1. Ta2NbMo3 (P4/mmm): DFT (r2SCAN) λ at the reflectance dip 500 nm, reflectivity at the bottom of the spectral dip 50 %
2. La2Se5 (Cmcm): r2SCAN+rVV10 λ at the reflectance dip 460 nm, reflectivity at the bottom of the spectral dip 18 %
3. Zr<sub>5</sub>Ru<sub>4</sub>Cu (P4/mmm): DFT (r2SCAN) λ at the reflectance dip 460 nm, reflectivity at the bottom of the spectral dip 45 %
4. LaMgBi2 (P4/nmm): r2SCAN+rVV10 λ at the reflectance dip 650 nm, reflectivity at the bottom of the spectral dip 38 %
5. YPtAg (P-1): DFT (r2SCAN) λ at the reflectance dip 560 nm, reflectivity at the bottom of the spectral dip 40 %
6. Sc<sub>4</sub>TaRu<sub>5</sub> (P4/mmm): DFT (r2SCAN) λ at the reflectance dip 510 nm, reflectivity at the bottom of the spectral dip 44 %
7. Sc<sub>4</sub>Ru<sub>2</sub>ZnSn (R-3m): DFT (r2SCAN) λ at the reflectance dip 670 nm, reflectivity at the bottom of the spectral dip 40 %
8. Tl2Ba2AgO6 (C2/m): DFT (r2SCAN) λ at the reflectance dip 730 nm, reflectivity at the bottom of the spectral dip 8 %